When a neutral Al vacancy (site 1 of 4) in Rh2Ni5Al7 (P2/m) (28-atom cell) is calculated with GGA-PBEsol, the density of states N(E) averaged over approximately E$_{F}$ ± 0.4 eV is 0.481 states/eV per atom.
We ran r2SCAN+D3(BJ) on a sheet of Ta2Mo3S5Se5 (Cm) (1 layer) and found that its formation energy is -0.9 eV/atom.
We ran PET-OMAD-S (machine-learned potential) on Sc$_{4}$As$_{2}$PS (Imma, orthorhombic) and found that its bulk modulus B$_{0}$ is 90 GPa.
We ran rVV10 on a freestanding sheet of indium selenide InSe$_{3}$ (P1, triclinic) (1 layer) and found that its electron affinity χ is 4.5 eV.
We ran HSE on the (110) surface of ScHfAu$_{4}$ intermetallic (P4/mmm, tetragonal) (7.5 Å film) and found that its density of states N(E) averaged over approximately E$_{F}$ ± 0.2 eV is 0.485 states/eV per atom.
When Pb5SnS4Se2 (P-3m1) is calculated with GGA-PBEsol, the theoretical band gap is 0.0 eV.
When Ni$_{2}$B$_{2}$ClF$_{9}$ (P1, triclinic) (close pair) is calculated with r²SCAN (remark: not the ground state), the d$_{min}$(Cl–Cl) is 2.885 Å.
We ran r²SCAN on a neutral vacant copper site (site 4 of 4) in Cu$_{9}$ZnGa$_{2}$ intermetallic (P4/mmm, tetragonal) (48-atom cell) and found that its average outward displacement of the defect's nearest neighbors is -0.028 Å and its maximum host-atom displacement Δr$_{max}$ is 0.067 Å.
When the (111) surface of cesium thorium chloride Cs$_{2}$ThCl$_{6}$ (Fm$\bar{3}$m, cubic) (18.5 Å film) is calculated with r2SCAN+rVV10, the electron affinity χ is 2.0 eV.
We ran vdW-DF3-opt1 on the (010) surface of Rh2AgZn3 (Cmmm) (6.3 Å film) and found that its density of states N(E) averaged over approximately E$_{F}$ ± 0.2 eV is 0.352 states/eV per atom.
When MnGa$_{2}$S$_{3}$Te (P1, triclinic) is calculated with r2SCAN+rVV10, the theoretical largest energy gap near the Fermi level is 1.607 eV and the theoretical energy of the lowest unoccupied state relative to the highest occupied state is 1.607 eV.
When the (100) surface of UNCl (P4/nmm, tetragonal) (11.4 Å film) is calculated with PBEsol+SOC, the specific surface energy is 1.0 J/m².
When the hafnium nitride Hf$_{2}$N (Pnnm, orthorhombic) is calculated with BEEF-vdW, the density of states N(E) averaged over approximately E$_{F}$ ± 0.4 eV is 0.474 states/eV per atom.
We ran r²SCAN on the (0001) surface of VMo6 (R-3m) (6.3 Å film) and found that its work function φ is 3.9 eV.
We ran MACE-MPA-0 (machine-learned potential) on neutral scandium on the titanium site in ScTiMn$_{4}$ intermetallic (F$\bar{4}$3m, cubic) (24-atom cell, from the pure elements) and found that its defect formation energy is 0.3 eV.
When neutral silicon on the palladium site (11-fold site) in strontium palladium silicide SrPd$_{6}$Si$_{4}$ (P$\bar{6}$m2, hexagonal) (33-atom cell) is calculated with BEEF-vdW, the density of states N(E) averaged over approximately E$_{F}$ ± 0.4 eV is 0.396 states/eV per atom.